| crystal | symmetry | system | theory | remark | result | expt. |
|---|---|---|---|---|---|---|
| SSe3TaW | #187 | neutral Se monovacancy (site 2 of 3), 36-atom cell | optB88-vdW | - | density of states within about 0.4 eV of the Fermi level 0.335 states/eV per atom | - |
| AsFe4La2N2P | #38 | - | SCAN | doubtful: it includes the strain energy of another functional's geometry | energy of mixing from LaFe2PN and LaFe2AsN in the Cmcm structure -160.8 meV/atom | - |
| Ge2HfO8Ti | #44 | - | DD-RSH-CAM | - | calculated band gap 4.6 eV | - |
| Cu7In6(10-11) | #166 | 13.3 Å film | HSE06 | - | calculated band gap 0.0 eV | - |
| trigonal Se | P3121 | Cu substituting for Se, 3.7% Cu | HSE06 | - | calculated widest gap near the Fermi level 0.675 eV; calculated gap between filled and empty levels 0.000 eV | undoped Se (P3121): band gap = 1.74 eV |
| Hg3S2Te(010) | #9 | 19.4 Å film | PET-OMAD-S (machine-learned potential) | - | surface energy 0.2 J/m² | - |
| CdZn2Se3 | Cc | (010) surface, 6.1 Å film | LDA | - | calculated band gap 1.5 eV | - |
| ZrPd2In | - | (110) film, about 7 Å thick, with Al for the outermost In | TASK | doubtful | density of states within about 0.2 eV of the Fermi level 0.601 states/eV per atom | - |